Calculations on monoclinic Cs2TlH3F6 (space group No. 12) with PBEsol (remark: doubtful) yield a hole eff. mass (directional harmonic avg.) of 4.349 mₑ.
With r2SCAN, we obtain for the (11-20) face of rhombohedral NiTe (space group No. 160) (20.7 Å film) a WF of 4.71 eV.
With mBEEF, we obtain for tetragonal TiS2 (space group No. 141) a calculated E_LUMO − E_HOMO of 0.032 eV.
Calculations on the (001) face of cubic IrBiSe (space group No. 198) (9.4 Å film) with HSE12s+SOC yield an electron affinity of 4.41 eV.
Calculations on the (010) face of orthorhombic Cs2Se (space group No. 43) (9.6 Å film) with r2SCAN yield a specific surface energy of 0.09 J/m2.
Calculations on a neutral Cd monovacancy (VCd) (site 2 of 2) in monoclinic MgCd2Zn4O7 (space group No. 8) (42-atom cell) with PBEsol yield a net spin magnetization integrated over the cell of 1.99 Bohr magnetons and a highest spin moment of any atom of 0.104 Bohr magnetons.
With BEEF-vdW, we obtain for the (101) surface of TaNb4Si3 (space group I4/mcm) (9.0 Å film) a DOS within ~0.2 eV of EF of 0.647 states/eV per atom.
With r2SCANh+SOC, we obtain for tetragonal In2Te3 (space group No. 109) a calculated largest Eg near the Fermi energy of 1.905 eV and a calculated E_LUMO − E_HOMO of 1.905 eV. In experiments on In2Te3 (F-43m), the band gap is 1.04 eV (298 K, indirect).
Calculations on trigonal CdZn2S3 (space group No. 157) with HSE06 yield an a-axis length of 6.826 Å, a unit-cell parameter c of 6.457 Å, a theoretical density of 4.325 g cm⁻³, an avg. NN distance rNN of 2.376 Å and a min. internuclear distance of 2.323 Å.
With r2SCAN+D3(BJ), we obtain for the (001) face of orthorhombic AlSiP3 (space group No. 62) (9.1 Å film) (remark: doubtful: it includes the strain energy of another functional's geometry) a specific surface energy of 0.96 J/m2.
Calculations on Ir7Si (space group Fm-3m) with optB88-vdW yield a DOS within ~0.4 eV of EF of 0.826 states/eV per atom.
With HSE06, we obtain for the (100) face of monoclinic InCu3Au4Sn4 (space group No. 12) (6.6 Å film) (remark: doubtful: it includes the strain energy of another functional's geometry) a specific surface energy of 0.64 J/m2.